First-principles data

| crystal | case | method | remark | result |
|---|---|---|---|---|
| hydroxylated monoclinic HfO2 (-111) with terminal and bridging OH densities of 2.3 and 2.3 nm⁻² | recoil ejection of Hf from the surface, T = 0 K, cell area A = 1.31 nm², E_recoil = 22.24 eV, outward and ⊥ surface, Hf bound to 6 substrate O atoms, height −2.28 Å relative to the topmost atom, single trajectory | r2SCAN molecular dynamics | may be off, as the trajectory didn't conserve energy well | angle of its flight from the normal (as the HfO2(OH) comes clear) 31 degrees; kinetic energy of its lateral motion (as the HfO2(OH) comes clear) 0.78 eV; kinetic energy of its rotation and vibration (as the HfO2(OH) comes clear) 0.75 eV; kinetic energy of the slab (as the HfO2(OH) comes clear) 3.18 eV; largest displacement in the slab (as the HfO2(OH) comes clear) 2.18 Å |
| monolayer of MoS2, then modified (S replaced by Cl: 2.9 per nm²) | recoil ejection of Mo from the surface, kick along the outward normal to the Mo atom, which has 4 Mo-S and 2 Mo-Cl bonds to the surface and lies 1.90 Å below the highest atom, 1.40 nm² cell at 0 K, one trajectory after a recoil of 12.14 eV | r2SCAN molecular dynamics | - | angle of its flight from the normal (as the MoCl2S comes clear) 30 degrees; kinetic energy of its lateral motion (as the MoCl2S comes clear) 0.32 eV; kinetic energy of its rotation and vibration (as the MoCl2S comes clear) 1.53 eV; kinetic energy of the slab (as the MoCl2S comes clear) 1.31 eV; largest displacement in the slab (as the MoCl2S comes clear) 3.13 Å |